| Compound | System | Theory | Remark | Result |
|---|---|---|---|---|
| rutile TiO2 with 1 Si for Ti in 8 formula units | (110) film clamped to the lattice of SnO2, space group P1, the ideal rutile cell's axes a ≤ b, single domain at 0 K and fixed strain | LDA | the same calculation in r2SCAN+rVV10 missed its lab check; for one orientation of the dopants; the cell is polar, so this may be a frozen ferroelectric's response; undoped rutile TiO2 comes out much too soft | out-of-plane dielectric constant between fields of ±1 MV/cm 34.7; induced out-of-plane polarisation at a field of 1 MV/cm, in the stiffer sense 2.96 μC/cm2; out-of-plane energy storage density at 1 MV/cm (stiffer polarity) 1.47 J/cm³ |
| Ruddlesden-Popper Sr3Ti2O7 with 1 Al and 1 Nb substituting for Ti per 2 formula units | lowest arrangement found, stress-free, space group Amm2, the ideal Ruddlesden-Popper cell's axes a ≤ b, single domain at 0 K and fixed strain | LDA | the same calculation in r2SCAN+rVV10 missed its lab check | effective dielectric constant along the b axis over a ±1 MV/cm field range 52.6; b-axis polarization induced by an electric field of 1 MV/cm 4.57 μC/cm2; energy stored per unit volume in a 1 MV/cm field parallel to b 2.23 J/cm³ |
| anatase polymorph of TiO2 with 1 O-site vacancy and substitution of 1 Ti by Be per 8 formula units | most stable configuration found, cell and ions fully relaxed, P1 symmetry, ideal anatase axes (a ≤ b), single-domain response at fixed strain, T = 0 K | LDA | the same calculation in r2SCAN+rVV10 missed its lab check | effective dielectric constant along the b axis over a ±1 MV/cm field range 25.1; induced polarization along b at 1 MV/cm (stiffer sense) 2.13 μC/cm2; stored energy density U under an electric field of 1 MV/cm in the less polarizable sense along b 1.06 J/cm³; electric-field-induced polarisation under 1 MV/cm in the more polarisable sense of the b axis 2.14 μC/cm2; stored energy density at 1 MV/cm along the b axis for the softer field polarity 1.07 J/cm³ |
| anatase TiO2 supercell of 8 formula units with 2 La substituting for Ti and 2 F for O | stress-free P-1 cell, most stable atomic arrangement found, axes from the ideal anatase lattice (a ≤ b), evaluated for a single domain at 0 K with strain clamped | LDA | the same calculation in r2SCAN+rVV10 missed its lab check; the anatase cell is partly reconstructed | effective dielectric constant along the b axis over a ±1 MV/cm field range 54.5; b-axis polarization induced by an electric field of 1 MV/cm 4.74 μC/cm2; energy stored per unit volume in a 1 MV/cm field parallel to b 2.33 J/cm³ |
| rutile cell of 8 TiO2 formula units in which germanium replaces 1 of the titanium atoms | (001)-oriented film under +2% biaxial strain, space group C2/m, axes of the ideal rutile cell with a ≤ b, single domain, 0 K, constant strain | LDA | the same calculation in r2SCAN+rVV10 missed its lab check; functionals disagree on whether it's polar; undoped rutile TiO2 comes out much too soft | out-of-plane dielectric constant between fields of ±1 MV/cm 167; change in out-of-plane polarization from 0 to 1 MV/cm 14.69 μC/cm2; out-of-plane energy storage density at 1 MV/cm 6.63 J/cm³ |
| perovskite SrTiO3 with 4 Sr replaced by Ba in a supercell of 8 formula units | one quasi-random cell, (001) film clamped to the lattice of SrMoO3, space group Cc, pseudocubic axes a ≤ b, single domain at 0 K and fixed strain | LDA | the same calculation in r2SCAN+rVV10 missed its lab check; for one orientation of the dopants; the cell is polar, so this may be a frozen ferroelectric's response; omits the quantum motion that keeps real SrTiO3 non-polar | out-of-plane dielectric constant between fields of ±1 MV/cm 202; induced out-of-plane polarisation at a field of 1 MV/cm, in the stiffer sense 15.54 μC/cm2; out-of-plane energy storage density at 1 MV/cm (stiffer polarity) 5.53 J/cm³ |
| yttrium- and tantalum-doped TiO2 anatase (1 Y and 1 Ta in place of titanium in 16 formula units) | most stable configuration found, cell and ions fully relaxed, P1 symmetry, ideal anatase axes (a ≤ b), single-domain response at fixed strain, T = 0 K | LDA | the same calculation in r2SCAN+rVV10 missed its lab check; the cell is polar, so this may be a frozen ferroelectric's response | dielectric constant along a between fields of ±1 MV/cm 68.6; ΔP_a at E = 1 MV/cm (stiffer polarity) 5.89 μC/cm2; energy storage density (ESD) at 1 MV/cm in the stiffer of the ±a directions 2.60 J/cm³; a-axis polarisation induced by a field of 1 MV/cm in the more polarisable sense 6.07 μC/cm2; capacitive energy density at an a-axis electric field of 1 MV/cm with the softer polarity 2.62 J/cm³ |
| SrTiO3 perovskite (2 La_Sr + 1 Sr vacancy per 4 f.u.) | lowest arrangement found, stress-free, space group Amm2, pseudocubic axes a ≤ b ≤ c, single domain at 0 K and fixed strain | PBEsol | the same calculation in r2SCAN+rVV10 missed its lab check; the cell is polar, so this may be a frozen ferroelectric's response; omits the quantum motion that keeps real SrTiO3 non-polar | dielectric constant along a between fields of ±1 MV/cm 192; polarization change ΔP along a under an applied field of 1 MV/cm 16.88 μC/cm2; energy-storage density W at E = 1 MV/cm (E ∥ a) 6.61 J/cm³ |
| SrSnO3 crystallized in a perovskite lattice | (001) thin film, -1% in-plane biaxial strain, P21/m, pseudocubic setting with a ≤ b, single domain, clamped cell, 0 K | PBEsol | not checked against measurements | out-of-plane dielectric constant between fields of ±1 MV/cm 17.3; change in out-of-plane polarization from 0 to 1 MV/cm 1.44 μC/cm2; out-of-plane energy storage density at 1 MV/cm 0.72 J/cm³ |
| rock-salt-structured MgO with Mg-site Be substitution (1 in 16 f.u.) | (001) film at +2% biaxial strain, space group Cm, pseudocubic axes a ≤ b, single domain at 0 K and fixed strain | LDA | not checked against measurements; r2SCAN+rVV10 misses the rise in permittivity seen in real (Be,Mg)O films | out-of-plane dielectric constant between fields of ±1 MV/cm 8.79; induced out-of-plane polarisation at a field of 1 MV/cm, in the stiffer sense 0.69 μC/cm2; out-of-plane energy storage density at 1 MV/cm (stiffer polarity) 0.34 J/cm³ |
| rocksalt MgO | (001) thin film, -2% in-plane biaxial strain, I4/mmm, pseudocubic setting with a ≤ b, single domain, clamped cell, 0 K | PBEsol | not checked against measurements; r2SCAN+rVV10 misses the rise in permittivity seen in real (Be,Mg)O films | out-of-plane dielectric constant between fields of ±1 MV/cm 12.7; change in out-of-plane polarization from 0 to 1 MV/cm 1.04 μC/cm2; out-of-plane energy storage density at 1 MV/cm 0.52 J/cm³ |
| layered perovskite Sr3Ti2O7 (Ruddlesden-Popper type) with Hf occupying 2 of the Ti sites in every 2 formula units | lowest arrangement found, stress-free, space group Cc, the ideal Ruddlesden-Popper cell's axes a ≤ b, single domain at 0 K and fixed strain | PBEsol | the same calculation in r2SCAN+rVV10 missed its lab check; the cell is polar, so this may be a frozen ferroelectric's response | effective dielectric constant along the b axis over a ±1 MV/cm field range 53.9; induced polarization along b at 1 MV/cm (stiffer sense) 3.64 μC/cm2; stored energy density U under an electric field of 1 MV/cm in the less polarizable sense along b 1.77 J/cm³; electric-field-induced polarisation under 1 MV/cm in the more polarisable sense of the b axis 5.73 μC/cm2; stored energy density at 1 MV/cm along the b axis for the softer field polarity 3.34 J/cm³ |
| KTaO3 crystallized in a perovskite lattice | (001) film at +3% biaxial strain, space group Amm2, pseudocubic axes a ≤ b, single domain at 0 K and fixed strain | r2SCAN+rVV10 with PBEsol's Born charges and ε∞ | this method missed its lab check; the soft mode is very sensitive to the pseudopotentials | out-of-plane dielectric constant between fields of ±1 MV/cm 35.4; change in out-of-plane polarization from 0 to 1 MV/cm 3.04 μC/cm2; out-of-plane energy storage density at 1 MV/cm 1.53 J/cm³ |
| perovskite BaTiO3 with 2 Ba replaced by Ca in a supercell of 8 formula units | one quasi-random atomic arrangement, lattice vectors frozen at their stress-free values, symmetry P4mm, pseudo-cubic axes a, b, c from shortest to longest, one domain at 0 K | r2SCAN+rVV10 with PBEsol's Born charges and ε∞ | this method missed its lab check; the perovskite cell's tilts and polarity may come from its cation order; the cell is polar, so this may be a frozen ferroelectric's response | effective dielectric constant along the b axis over a ±1 MV/cm field range 192; b-axis polarization induced by an electric field of 1 MV/cm 16.93 μC/cm2; energy stored per unit volume in a 1 MV/cm field parallel to b 5.34 J/cm³ |
| perovskite BaTiO3 with 1 Ti replaced by Hf in a supercell of 8 formula units | fully relaxed, space group R3m, pseudocubic a ≤ b ≤ c, single-domain response at constant strain, 0 K | PBEsol | the same calculation in r2SCAN+rVV10 missed its lab check; the cell is polar, so this may be a frozen ferroelectric's response | c-axis relative permittivity between −1 and +1 MV/cm 46.9; field-induced polarization at 1 MV/cm along c (stiffer field polarity) 3.56 μC/cm2; energy storage density at 1 MV/cm in the stiffer direction along the c axis 1.73 J/cm³; P_ind (1 MV/cm, c axis, softer polarity) 4.57 μC/cm2; energy stored per unit volume at 1 MV/cm with the field along c in the more easily polarised sense 2.42 J/cm³ |
| anatase TiO2 with 1 Sc for Ti and 1 F for O in 8 formula units | lowest arrangement found, stress-free, space group Cmm2, the ideal anatase cell's axes a ≤ b, single domain at 0 K and fixed strain | r2SCAN+rVV10 with PBEsol's Born charges and ε∞ | this method missed its lab check | effective dielectric constant along the b axis over a ±1 MV/cm field range 66.3; b-axis polarization induced by an electric field of 1 MV/cm 5.78 μC/cm2; energy stored per unit volume in a 1 MV/cm field parallel to b 2.85 J/cm³ |
| perovskite CaTiO3 | (111) film at 0% biaxial strain, space group Pmn21, pseudocubic axes a ≤ b ≤ c, single domain at 0 K and fixed strain | PBEsol | the same calculation in r2SCAN+rVV10 missed its lab check; functionals disagree on whether it's polar; the cell is polar, so this may be a frozen ferroelectric's response; r2SCAN+rVV10 overestimates undoped CaTiO3's permittivity | out-of-plane dielectric constant between fields of ±1 MV/cm 245; change in out-of-plane polarization from 0 to 1 MV/cm 21.56 μC/cm2; out-of-plane energy storage density at 1 MV/cm 6.98 J/cm³ |
| rock-salt MgO with 1 Be for Mg in 16 formula units | (111) film clamped to the lattice of NbN, space group Cm, pseudocubic axes a ≤ b ≤ c, single domain at 0 K and fixed strain | PBEsol | not checked against measurements; r2SCAN+rVV10 misses the rise in permittivity seen in real (Be,Mg)O films | out-of-plane dielectric constant between fields of ±1 MV/cm 12.5; change in out-of-plane polarization from 0 to 1 MV/cm 1.02 μC/cm2; out-of-plane energy storage density at 1 MV/cm 0.51 J/cm³ |
| RP-phase Sr3Zr2O7 | (001) film at +2% biaxial strain, space group Cmc21, the ideal Ruddlesden-Popper cell's axes a ≤ b, single domain at 0 K and fixed strain | LDA | not checked against measurements | out-of-plane dielectric constant between fields of ±1 MV/cm 16.9; change in out-of-plane polarization from 0 to 1 MV/cm 1.41 μC/cm2; out-of-plane energy storage density at 1 MV/cm 0.71 J/cm³ |
| perovskite SrTiO3 with 1 Ti replaced by Ge in a supercell of 4 formula units | fully relaxed, space group P4/m, pseudocubic a ≤ b ≤ c, single-domain response at constant strain, 0 K | PBEsol | the same calculation in r2SCAN+rVV10 missed its lab check; omits the quantum motion that keeps real SrTiO3 non-polar | effective dielectric constant along the b axis over a ±1 MV/cm field range 129; b-axis polarization induced by an electric field of 1 MV/cm 11.36 μC/cm2; energy stored per unit volume in a 1 MV/cm field parallel to b 4.31 J/cm³ |
| LaAlO3 crystallized in a perovskite lattice | monodomain C2/m phase under (111) epitaxial strain of -2%, referred to pseudocubic axes a ≤ b ≤ c, fixed-strain response at 0 K | PBEsol | not checked against measurements | out-of-plane dielectric constant between fields of ±1 MV/cm 25.1; change in out-of-plane polarization from 0 to 1 MV/cm 2.14 μC/cm2; out-of-plane energy storage density at 1 MV/cm 1.07 J/cm³ |
| Sc/P co-substituted rutile TiO2 (1 Sc and 1 P per 8 f.u., each replacing one Ti) | Cm symmetry, lowest in energy of the configurations tested, zero-stress cell, axes as in ideal rutile (a ≤ b), single domain at constant strain and 0 K | LDA | the same calculation in r2SCAN+rVV10 missed its lab check; the cell is polar, so this may be a frozen ferroelectric's response; undoped rutile TiO2 comes out much too soft | effective dielectric constant along the b axis over a ±1 MV/cm field range 90.6; induced polarization along b at 1 MV/cm (stiffer sense) 7.69 μC/cm2; stored energy density U under an electric field of 1 MV/cm in the less polarizable sense along b 3.69 J/cm³; electric-field-induced polarisation under 1 MV/cm in the more polarisable sense of the b axis 8.17 μC/cm2; stored energy density at 1 MV/cm along the b axis for the softer field polarity 3.94 J/cm³ |
| rutile cell of 8 TiO2 formula units in which silicon replaces 1 of the titanium atoms | P-1 film in (101) orientation, in-plane lattice locked to RuO2, ideal rutile coordinate system, one domain, fixed cell at 0 K | PBEsol | the same calculation in r2SCAN+rVV10 missed its lab check; undoped rutile TiO2 comes out much too soft | out-of-plane dielectric constant between fields of ±1 MV/cm 121; change in out-of-plane polarization from 0 to 1 MV/cm 10.66 μC/cm2; out-of-plane energy storage density at 1 MV/cm 5.22 J/cm³ |
| perovskite CaTiO3 with 3 Hf for Ti in 8 formula units | one quasi-random cell, stress-free, space group P1, pseudocubic axes a ≤ b ≤ c, single domain at 0 K and fixed strain | r2SCAN+rVV10 with PBEsol's Born charges and ε∞ | this method missed its lab check; seems to include a switch that may be irreversible; the cell is polar, so this may be a frozen ferroelectric's response; r2SCAN+rVV10 overestimates undoped CaTiO3's permittivity | dielectric constant along a between fields of ±1 MV/cm 144; ΔP_a at E = 1 MV/cm (stiffer polarity) 5.35 μC/cm2; energy storage density (ESD) at 1 MV/cm in the stiffer of the ±a directions 2.51 J/cm³; a-axis polarisation induced by a field of 1 MV/cm in the more polarisable sense 20.01 μC/cm2; capacitive energy density at an a-axis electric field of 1 MV/cm with the softer polarity 6.42 J/cm³ |
| perovskite SrTiO3 with 1 Ti replaced by Zr in a supercell of 4 formula units | (111) film at +2% biaxial strain, space group P1, pseudocubic axes a ≤ b ≤ c, single domain at 0 K and fixed strain | LDA | the same calculation in r2SCAN+rVV10 missed its lab check; for one orientation of the dopants; seems to include a switch that may be irreversible; the cell is polar, so this may be a frozen ferroelectric's response; omits the quantum motion that keeps real SrTiO3 non-polar | out-of-plane dielectric constant between fields of ±1 MV/cm 195; induced out-of-plane polarisation at a field of 1 MV/cm, in the stiffer sense 17.11 μC/cm2; out-of-plane energy storage density at 1 MV/cm (stiffer polarity) 5.40 J/cm³ |
| rutile-type TiO2 with 2 substitutional Y on the Ti sublattice and 1 vacancy on the O sublattice per 12-formula-unit cell | lowest-energy configuration found, relaxed to zero stress, space group P1, ideal rutile axes with a ≤ b, single domain at 0 K and constant strain | LDA | the same calculation in r2SCAN+rVV10 missed its lab check; the rutile cell can't hold a distortion that may lower it; functionals disagree on whether it's polar; the soft mode is very sensitive to the pseudopotentials; the cell is polar, so this may be a frozen ferroelectric's response; undoped rutile TiO2 comes out much too soft | effective dielectric constant along the b axis over a ±1 MV/cm field range 50.7; induced polarization along b at 1 MV/cm (stiffer sense) 4.21 μC/cm2; stored energy density U under an electric field of 1 MV/cm in the less polarizable sense along b 2.09 J/cm³; electric-field-induced polarisation under 1 MV/cm in the more polarisable sense of the b axis 4.60 μC/cm2; stored energy density at 1 MV/cm along the b axis for the softer field polarity 2.31 J/cm³ |
| Sc/Ta co-substituted rutile TiO2 (1 Sc and 1 Ta per 8 f.u., each replacing one Ti) | Cm symmetry, lowest in energy of the configurations tested, zero-stress cell, axes as in ideal rutile (a ≤ b), single domain at constant strain and 0 K | r2SCAN+rVV10 with PBEsol's Born charges and ε∞ | this method missed its lab check; functionals give different space groups; seems to include a switch that may be irreversible; the cell is polar, so this may be a frozen ferroelectric's response; undoped rutile TiO2 comes out much too soft | effective dielectric constant along the b axis over a ±1 MV/cm field range 210; induced polarization along b at 1 MV/cm (stiffer sense) 15.51 μC/cm2; stored energy density U under an electric field of 1 MV/cm in the less polarizable sense along b 6.16 J/cm³; electric-field-induced polarisation under 1 MV/cm in the more polarisable sense of the b axis 21.57 μC/cm2; stored energy density at 1 MV/cm along the b axis for the softer field polarity 6.44 J/cm³ |
| (101)-oriented TiO2/SiO2 superlattice in the rutile structure | 1 and 3 cation planes in turn, stress-free, space group P21, the ideal rutile cell's axes, single domain at 0 K and fixed strain | PBEsol | the same calculation in r2SCAN+rVV10 missed its lab check; functionals disagree on how polar it is; the cell is polar, so this may be a frozen ferroelectric's response; undoped rutile TiO2 comes out much too soft | finite-field dielectric constant along the stacking direction between ±1 MV/cm 16.7; induced polarization perpendicular to the layers at E = 1 MV/cm 1.39 μC/cm2; stored energy density at an out-of-plane field of 1 MV/cm 0.70 J/cm³ |
| TiO2 in the anatase structure | 0% biaxially strained (001) film, I41/amd structure, axes as in the parent anatase cell, a ≤ b, single-domain fixed-strain response at 0 K | PBEsol | the same calculation in r2SCAN+rVV10 missed its lab check | out-of-plane dielectric constant between fields of ±1 MV/cm 29.6; change in out-of-plane polarization from 0 to 1 MV/cm 2.53 μC/cm2; out-of-plane energy storage density at 1 MV/cm 1.26 J/cm³ |
| perovskite SrTiO3 with 3 Ba for Sr in 4 formula units | lowest arrangement found, (001) film at +1% biaxial strain, space group Pmm2, pseudocubic axes a ≤ b, single domain at 0 K and fixed strain | r2SCAN+rVV10 with PBEsol's Born charges and ε∞ | this method missed its lab check; for one orientation of the dopants; the cell is polar, so this may be a frozen ferroelectric's response; omits the quantum motion that keeps real SrTiO3 non-polar | out-of-plane dielectric constant between fields of ±1 MV/cm 170; change in out-of-plane polarization from 0 to 1 MV/cm 14.93 μC/cm2; out-of-plane energy storage density at 1 MV/cm 5.26 J/cm³ |
| perovskite SrTiO3 with 3 Sr replaced by Ba in a supercell of 4 formula units | lowest arrangement found, (001) film clamped to the lattice of SrMoO3, space group Pm, pseudocubic axes a ≤ b, single domain at 0 K and fixed strain | PBEsol | the same calculation in r2SCAN+rVV10 missed its lab check; for one orientation of the dopants; the cell is polar, so this may be a frozen ferroelectric's response; omits the quantum motion that keeps real SrTiO3 non-polar | out-of-plane dielectric constant between fields of ±1 MV/cm 59.4; induced out-of-plane polarisation at a field of 1 MV/cm, in the stiffer sense 4.20 μC/cm2; out-of-plane energy storage density at 1 MV/cm (stiffer polarity) 2.02 J/cm³ |
| SrTiO3 in the perovskite structure with 1 H_i and 1 Ti-site Ga per 4 f.u. | lowest-energy configuration found, zero stress, space group Pm, pseudocubic axes a ≤ b ≤ c, single-domain response at 0 K and constant strain | r2SCAN+rVV10 with PBEsol's Born charges and ε∞ | this method missed its lab check; the cell is polar, so this may be a frozen ferroelectric's response; omits the quantum motion that keeps real SrTiO3 non-polar | effective dielectric constant along the b axis over a ±1 MV/cm field range 104; b-axis polarization induced by an electric field of 1 MV/cm 9.15 μC/cm2; energy stored per unit volume in a 1 MV/cm field parallel to b 3.48 J/cm³ |